{"compound": "HfGeO4", "space_group": "I41/amd", "method": "PBEsol", "elastic constant C33 [GPa]": 464.0, "elastic constant C44 [GPa]": 92.22, "Poisson's ratio (Hill average)": 0.315, "longitudinal speed of sound in a polycrystal [km/s]": 6.686, "transverse speed of sound in a polycrystal [km/s]": 3.475, "elastic Debye temperature [K]": 513.0}
{"compound": "Ta3Pt4", "space_group": "I4/mmm", "method": "PBEsol", "elastic constant C33 [GPa]": 420.5, "elastic constant C44 [GPa]": 125.2, "Poisson's ratio (Hill average)": 0.354}
{"compound": "SrAl2Ge2O8", "space_group": "P-3", "method": "PBEsol", "elastic constant C33 [GPa]": 127.5, "elastic constant C44 [GPa]": 28.36, "Poisson's ratio (Hill average)": 0.325, "longitudinal speed of sound in a polycrystal [km/s]": 6.097, "transverse speed of sound in a polycrystal [km/s]": 3.103, "elastic Debye temperature [K]": 423.5}
{"compound": "LaPdGa", "space_group": "P-6m2", "method": "HSE06", "elastic constant C33 [GPa]": 75.84, "elastic constant C44 [GPa]": 18.22, "Poisson's ratio (Hill average)": 0.419}